1. InNi3Sn2 (P6/mmm, no. 191), V_In (q = 0), 36-atom simulation cell, with respect to the elemental phases: DFT-PBEsol formation energy 2.51 eV
2. As2GaIn5P4 (P-4m2, no. 115), V_As (q = 0), 24-atom simulation cell, with respect to the elemental phases: optB88-vdW (remark: doubtful: it includes the strain energy of another functional's geometry) formation energy 1.76 eV